Task: estimate the r2SCAN with HSE06 band edges result for a film of Er3Si5 on Si (110), with Au segregated at the interface (remark: this method failed its lab check; 4f levels left out).
Answer: Schottky barrier Φn 0.69 eV and Schottky barrier Φp 0.43 eV